{"formula": "Hf2NbPd9", "sg": "P4/mmm", "case": "Mo substituting for Hf, 1 in 4", "xc": "PET-OMat-S (machine-learned potential)", "ΔE_sub [eV]": 3.6}
{"formula": "BaScO₃", "sg": "Pm-3m", "case": "In at the Sc position, sublattice concentration 1/8", "xc": "DFT (LDA)", "remark": "doubtful: it includes the strain energy of another functional's geometry", "ΔE_sub [eV]": 5.6}
{"formula": "LiBa₅Nb₄O₁₅", "sg": "R-3m", "case": "F at the O position (site 1 of 3), sublattice concentration 1/15", "xc": "DFT-HSE06", "ΔE_sub [eV]": 0.6}
{"formula": "HfNb₂TiO₈", "sg": "Pm", "case": "N at the O position (site 4 of 8), sublattice concentration 1/16", "xc": "DFT-HSE06", "remark": "doubtful: it includes the strain energy of another functional's geometry", "ΔE_sub [eV]": 2.2}
{"formula": "Y5Al3C4", "sg": "P4/mbm", "case": "Si substituting for C (next to 1 Al), 1 in 16", "xc": "DFT-HSE06", "ΔE_sub [eV]": 1.8}
{"formula": "CaZnIn", "sg": "P31m", "case": "Ga at the Zn position, sublattice concentration 1/9", "xc": "DFT-PBEsol", "ΔE_sub [eV]": -0.4}
{"formula": "CaIn₂O₄", "sg": "Cmcm", "case": "N at the O position (next to 2 Ca and 3 In), sublattice concentration 1/16", "xc": "AM05", "remark": "doubtful: it includes the strain energy of another functional's geometry", "ΔE_sub [eV]": 4.8}
{"formula": "GaAlSb2", "sg": "C222", "case": "As substituting for Sb, 1 in 16", "xc": "DFT (LDA)", "remark": "doubtful: it includes the strain energy of another functional's geometry", "ΔE_sub [eV]": -0.1}